Calculated properties

amorphous Ga-Zn oxide (Ga:Zn = 1:2), O atom (bonded to 2 Ga and 1 Zn; 3.46 Å from the defect) at interstitial H (charge -1; as a hydroxyl; nearest metals Zn at 2.5 Å, Ga at 2.5 Å, Zn at 2.6 Å, Ga at 2.7 Å and Zn at 2.8 Å) by r2SCAN meta-GGA (remark: such values missed their lab check; a learned potential made the glass; it may ionize in a larger cell; metals trap two of the electrons, and in HSE06 such forms are almost never as stable as charge +1) => nuclear quadrupole coupling constant C_Q of ¹⁷O 5.69 MHz, quadrupole asymmetry parameter η 0.39